bare W(110), HfCl4 adsorbed on a full inhibitor layer of acetic acid (bound by AcOH → C2H3O2* + ½ H2; 7.4 per nm²), 1.48 nm² cell by optB88-vdW//r²SCAN+rVV10 (remark: not checked against measurements) -> non-dissociative adsorption energy (negative if bound) -1.00 eV
Mo2N (I41/amd), interstitial Ti by DFT (r2SCAN) -> Bader charge on Ti 1.26 e, Ti magnetic moment 0.0 Bohr magnetons, defect relaxation volume 19.6 Å^3, minimum Ti-N distance 2.00 angstrom, minimum Ti-Mo distance 2.28 angstrom